formula; symmetry; functional; G_VRH [GPa]; Young's modulus (Voigt–Reuss–Hill average) [GPa]; Poisson's ratio (Hill); polycrystalline P-wave velocity [km s⁻¹]; transverse sound velocity vt of the polycrystalline aggregate [km s⁻¹]
orthorhombic AgTlS; Pnma; PBEsol; 12.11; 32.14; 0.327; 2.383; 1.208